Simulation summary

gas-phase ion-pair formation e⁻ + CH2=CHCN → CHCHCN⁺ (rearranged) + H⁻ + e⁻, parent molecule: acrylonitrile by ωB97M-V//ωB97X-D3(BJ) (remark: not checked against measurements) -> thermochemical reaction threshold ΔE(0 K) 12.92 eV
gas-phase dissociative electron attachment e⁻ + SH(OiPr) → SH⁻ + OiPr by ωB97M-V//ωB97X-D3(BJ) (remark: not checked against measurements) -> thermochemical reaction threshold ΔE(0 K) 0.35 eV
the gas-phase dissociative electron attachment e⁻ + SiMe3(StBu) → SiMe3⁻ + StBu by ωB97M-V//ωB97X-D3(BJ) (remark: not checked against measurements) -> thermochemical reaction threshold ΔE(0 K) 3.00 eV
gas-phase ion-pair formation e⁻ + MoCp2Br → MoCpBr⁺ + Cp⁻ + e⁻ by r2SCAN-D4//ωB97X-D3(BJ) (remark: not checked against measurements) -> thermochemical reaction threshold ΔE(0 K) 8.22 eV
Mn(CO)4⁺ + Cl + 2e⁻ channel in electron ionization of gaseous MnCl(CO)4 by B2GP-PLYP-D3(BJ)//ωB97X-D3(BJ) (remark: not checked against measurements; a ground state's spin is unsure) -> thermochemical reaction threshold ΔE(0 K) 11.69 eV
gas-phase dissociative ionization e⁻ + Hf(vinyl)(OMe)3 → Hf(vinyl)(OMe)2 + OCH3⁺ (rearranged) + 2 e⁻ by ωB97M-V//ωB97X-D3(BJ) (remark: not checked against measurements) -> thermochemical reaction threshold ΔE(0 K) 12.44 eV
gas-phase electron-impact dissociative ionization Ta(SH)5 + e⁻ → SH⁺ + Ta(SH)4 + 2e⁻ by r2SCAN-D4//ωB97X-D3(BJ) (remark: not checked against measurements) -> thermochemical reaction threshold ΔE(0 K) 12.92 eV
gas-phase ion-pair process e⁻ + Ca(O2CH)2 → Ca(O2CH)⁺ + O2CH⁻ + e⁻ by PBE0-D3(BJ)//ωB97X-D3(BJ) (remark: not checked against measurements) -> thermochemical reaction threshold ΔE(0 K) 7.72 eV